Simulation summary

Hf4CN3 (R-3m) by DFT-PBEsol => cell length a 3.200 Å, c 31.29 Å, ρ 13.79 g cm⁻³, average nearest-neighbor distance 2.250 Å, shortest N–neighbor distance in the first coordination shell 2.248 Å, maximum first-shell N–neighbour separation r_max 2.294 Å
Cs3V3C2O12 (P-62m) by PBE+U => cell length a 9.467 Å, c 3.668 Å
TiHf2NbO8 (P2) by DFT-PBEsol => cell length a 5.555 Å, lattice constant b 5.559 Å, c 5.755 Å, ρ 6.657 g cm⁻³, average nearest-neighbor distance 1.993 Å, β angle of the conventional unit cell 118.5 degrees
cubic CaVO3 (Pm-3m), at 6 GPa by DFT-PBE => cell length a 3.766 Å, ρ 4.321 g cm⁻³, average nearest-neighbor distance 2.039 Å, shortest V–neighbor distance in the first coordination shell 1.883 Å, maximum first-shell V–neighbour separation r_max 1.883 Å, volume change -2.944 %; vs experimental value: CaVO3 (cubic perovskite, Pm-3m) at ambient pressure: a = 3.76 Å; CaVO3 (perovskite type, Pnma) at ambient pressure: density 4.291 g/cm³ (X-ray cell volume)
Na2MoO4 (Fd-3m), (111) biaxial strain, ε = +1.5% by DFT-PBE => cell length a 9.275 Å, ρ 3.430 g cm⁻³, average nearest-neighbor distance 1.972 Å, shortest Na–neighbor distance in the first coordination shell 2.420 Å, maximum first-shell Na–neighbour separation r_max 2.463 Å, out-of-plane strain normal to (111) -1.126 %; vs experimental value: unstrained Na2MoO4 (cubic, H1_1 type, Fd-3m): density 3.6 g/cm³; unstrained Na2MoO4 (spinel, Fd-3m): a = 9.108 Å (298 K)
Mn3Ir (P63/mmc) by DFT-PBE => cell length a 5.167 Å, c 4.040 Å, ρ 12.69 g cm⁻³, average nearest-neighbor distance 2.460 Å, shortest Mn–neighbor distance in the first coordination shell 2.424 Å, maximum first-shell Mn–neighbour separation r_max 2.743 Å; vs experimental value: Mn3Ir (L12 (AuCu3 type), Pm-3m): density 11070 kg/m³
CsMgVF6 (Imma) by PBE+U => cell length a 7.361 Å, lattice constant b 7.566 Å, c 10.52 Å
TiPI (P3m1), under 1 GPa pressure by r²SCAN+rVV10 => cell length a 3.679 Å, c 6.108 Å, ρ 4.770 g cm⁻³, average nearest-neighbor distance 2.564 Å
Ti2Cr2Ni4Si7 (I4/mmm) by DFT-PBE => cell length a 12.40 Å, c 4.861 Å
NiAs-type SnCu (P63/mmc) by DFT-PBE => cell length a 4.201 Å, c 5.070 Å, ρ 7.810 g cm⁻³, average nearest-neighbor distance 2.636 Å; vs experimental value: a = 4.198, c = 5.096 Å (NiAs type, 298 K)
moissanite-6H (SiC), (0001) biaxial strain, ε = +2% by DFT-PBEsol => cell length a 3.142 Å, c 15.05 Å, ρ 3.104 g cm⁻³, average nearest-neighbor distance 1.895 Å, shortest Si–neighbor distance in the first coordination shell 1.893 Å, maximum first-shell Si–neighbour separation r_max 1.917 Å; vs experimental value: unstrained SiC (6H, P63mc): a = 3.081, c = 15.17 Å (298 K), density 3210 kg/m³ (300 K)
TaTiWMo (Pmmn), uniaxial strain ε = +1.5% along [100] by DFT-r2SCAN => cell length a 3.262 Å, lattice constant b 4.566 Å, c 8.842 Å, ρ 12.82 g cm⁻³, average nearest-neighbor distance 2.713 Å, shortest Ta–neighbor distance in the first coordination shell 2.742 Å